HfWCr₂N₄ (P3m1, trigonal), (0001) biaxial strain, ε = -3%
functional: DFT (PBE)
remark: doubtful
calculated bandgap energy: 0.0 eV

anti-CdCl2-type Cs₂O, under biaxial strain of -2.25% in the (0001) plane, other dimensions fixed
functional: PET-MAD-S 1.6 (machine-learned potential)
remark: doubtful: it relaxed to a cell whose proportions differ from the given one's by over 8%
E_strained − E_unstrained: 3.788 meV/atom
average in-plane stress (σ_xx + σ_yy)/2 (tensile > 0): -0.869 GPa